Computed values

electron-impact fragmentation of S(OH)2 gas into the positive ion S(OH)⁺ and the negative ion OH⁻ / B2GP-PLYP-D3(BJ)//ωB97X-D3(BJ) (remark: not checked against measurements) / thermochemical threshold energy at 0 K 10.65 eV